[DFT-PBEsol] TiMoSi2 in No. 187: heat of formation = -0.44 eV atom⁻¹
[SevenNet-0 (machine-learned potential)] ordered YTa0.5Nb0.5O4 in No. 5, Vac(O) (q = 0) defect (site 4 of 4), 24-atom supercell, elemental reference states: defect formation energy = 6.09 eV